DFT results

TiCrAlC (P-3m1, No. 164), (10-10) surface plane, thickness t = 5.1 Å by DFT-PBEsol (remark: doubtful) -> density of states N(E) averaged over approximately E_F ± 0.2 eV 0.985 states/eV per atom
Sn2Ge3 (C2/m, No. 12), (100) surface plane, H-passivated thin film, t = 6.2 Å by vdW-DF-C09 -> electron affinity (EA) 3.6 eV